Simulation summary

* CoRhAg2Te8 in C2/m: PBEsol bulk modulus 43 GPa